At the r2SCAN meta-GGA level, Ba3SrMg2Si4O14 (Cm) (calculated at 600 K) shows a grain-interior phonon thermal conductivity parallel to a at 100 nm grain size of 1.8 W/mK, a b-axis κ_ph within one 100 nm crystallite of 1.8 W/mK and a phonon thermal conductivity in the c direction inside one 100 nm grain of 1.1 W/mK.

According to r2SCAN meta-GGA, Y3O2F5 (Pnma) has an RMS atomic displacement (Y, a axis, 298 K) of 0.063 angstrom, a r.m.s. amplitude of vibration of yttrium parallel to the b axis at 298 K of 0.071 angstrom, an rms vibrational amplitude of yttrium in the c direction at 298 K of 0.065 angstrom, an RMS atomic displacement (O, a axis, 298 K) of 0.069 angstrom, a r.m.s. amplitude of vibration of oxygen parallel to the b axis at 298 K of 0.074 angstrom and an rms vibrational amplitude of oxygen in the c direction at 298 K of 0.077 angstrom.